Calculated properties

Pt2NiAl4 (space group R-3m), (10-10) surface, 6.0 Å film by DFT (r2SCAN) -> avg. NN distance r_NN 2.449 Å, slab thickness between the outermost nuclei 5.056 Å, shortest nearest-neighbor distance 2.354 Å
orthorhombic Cs2KMoBr3Cl3 (space group Fmm2, orthorhombic) by DD-r2SCANH -> net magnetization 0.30 Bohr magnetons per atom
betaII-lithium iron silicate, substitutional copper on the iron site, 1 in every 4 substituted by optB88-vdW (remark: doubtful: it includes the strain energy of another functional's geometry) -> substitution energy E_sub 0.19 eV
tetragonal VSn2 (space group I4/mcm, tetragonal), (100)-oriented surface, 10.0-Å-thick slab by HSE12s -> electronic density of states near the Fermi level (within about 0.2 eV) 0.525 states/eV per atom
tetragonal Y5Ir4Ni (space group P4/mmm, tetragonal) by SevenNet-l3i5 (machine-learned potential) -> formation energy -0.72 eV atom⁻¹
tetragonal Au4Al3 (space group I4/mmm, tetragonal), (110)-oriented surface, 9.8-Å-thick slab by DFT (PBEsol) -> calculated band gap 0.00 eV
trigonal In7GaTe3Se5 (space group P3m1, trigonal), neutral tellurium antisite on the indium site (site 2 of 7), relative to the pure elements, supercell of 48 atoms by r2SCAN+D3(BJ) -> E_f 2.18 eV
Zr10Ga6N (space group P-31m), neutral N-on-Ga antisite, 34-atom cell by DFT (r2SCAN) -> average outward relaxation of the first-neighbor shell around the defect -0.074 Å, largest displacement of a host atom 0.597 Å